Computed values

| Formula | Space group | System | Method | Remark | Result |
|---|---|---|---|---|---|
| Cr-Fe compound CrFe3 | R-3m, #166 | - | MACE-MPA-0 (machine-learned potential) | - | volume 11.7 Å³ per atom |
| Cd1 Cs4 H2 Sb2 Zn1 | Pm, #6 | uniaxial strain ε = -0.5% along [001] | hybrid DFT (HSE06) | - | theoretical band gap 1.91 eV |
| Ir-Pt-Cu-Al compound Ir3PtCu2Al10 | Amm2, #38 | - | PET-MAD-S 1.6 (machine-learned potential) | - | energy of formation -0.60 eV per atom |
| Al4 In1 P2 Sb3 | Imm2, #44 | uniaxial strain ε = +0.75% along [001] | DFT-PBEsol | - | theoretical smallest direct gap 0.712 eV |
| Cl2 Ge1 Sc2 | R-3m, #166 | - | r²SCAN+D3(BJ) | - | density of states within about 0.2 eV of the Fermi level 0.148 states/eV per atom |
| potassium manganese selenide K2MnSe2 | Ibam, #72 | - | DFT (r2SCAN) | not the ground state | shear modulus (Hill average) 10.07 GPa; Young's modulus (Hill average) 26.46 GPa; largest spin moment on one atom 4.428 μB; Poisson's ratio (Hill average) 0.314; longitudinal speed of sound in a polycrystal 3.430 km/s; transverse speed of sound in a polycrystal 1.785 km/s |
| LiSr2AuO4 | P4/mmm | - | WC | - | hole mass (harmonic mean over directions) 1.290 m_e |
| hafnium tungsten vanadium telluride HfWVTe6 | P3m1, #156 | - | optB88-vdW | - | net moment 0.14 μB per atom |
| Pt2 S4 Se2 W1 | P3m1, #156 | - | MS-PBEl | doubtful: it includes the strain energy of another functional's geometry | energy of formation -0.25 eV per atom |
| Mo-Cu-Al compound MoCu3Al6 | P3m1, #156 | - | mBEEF | - | density of states within about 0.2 eV of the Fermi level 0.344 states/eV per atom |
| Lu-Ir-Al compound LuIrAl | P-62m, #189 | - | SevenNet-l3i5 (machine-learned potential) | doubtful: it relaxed to a cell whose proportions differ from the given one's by over 8% | energy of formation -1.00 eV per atom |
| C26H10F2N4S2 | P-1, #2 | - | LAK | - | mean electron mass 1.63 electron masses |
| cadmium antimonide CdSb2 | I4122, #98 | - | DFT-PBEsol | - | bulk modulus 36 GPa |
| MgNi2O4 | Fd-3m | - | r²SCAN+rVV10 | doubtful: it includes the strain energy of another functional's geometry | energy of formation -1.68 eV per atom |
| Co-Fe-Al-In compound Co6Fe3Al2In | Immm, #71 | uniaxial strain ε = -1.5% along [100] | DFT-PBEsol | - | volume 11.6 Å³ per atom |
| Mg3BN3 | P4/mmm | +1.5% uniaxial strain along [001], other dimensions held | GW (G₀W₀@HSE06) | - | theoretical band gap 2.17 eV |
| yttrium iron boride YFeB | P4/nmm, #129 | (001) in-plane biaxial strain of +2% | DFT-PBEsol | doubtful | shortest distance from Y to its first shell of neighbours 2.826 Å; longest distance from Y to its first shell of neighbours 2.848 Å |
| MoMnFeZn | F-43m | - | DFT (r2SCAN) | doubtful; without LO-TO splitting | top optical phonon 235 cm⁻¹ |
| Ba2Zr2O5 | P4/mmm | - | DFT (LDA) | doubtful: it includes the strain energy of another functional's geometry | energy of formation -3.30 eV per atom |
| Xe | P63/mmc, #194 | (0001) in-plane biaxial strain of -3.6% | r²SCAN+D3(BJ) | - | energy relative to the unstrained cell 4.503 meV/atom; mean in-plane stress, positive in tension -0.374 GPa |
| Cu-Co-Ni compound CuCo3Ni2 | Amm2, #38 | - | hybrid DFT (HSE06) | - | net moment 1.24 μB per atom |
| Ge1 In2 O6 Pt1 | R3, #146 | - | hybrid DFT (HSE06) | - | volume 11.8 Å³ per atom |
| scandium bismuth selenide Sc2BiSe | R3m, #160 | - | DFT (r2SCAN) | - | density 6.588 g/cm³; mean distance to the nearest neighbour 2.819 Å; lattice constant a 3.967 Å; lattice constant c 20.96 Å; mean distance from the Bi site to its 6 nearest neighbours 2.992 Å |
| Sr-Ag-Sn compound SrAgSn | P-6m2, #187 | - | MACE-MPA-0 (machine-learned potential) | - | shear modulus (Hill average) 24.86 GPa; Young's modulus (Hill average) 60.98 GPa; elastic constant C11 87.08 GPa; elastic constant C12 30.63 GPa; elastic constant C13 19.43 GPa; elastic constant C33 44.20 GPa |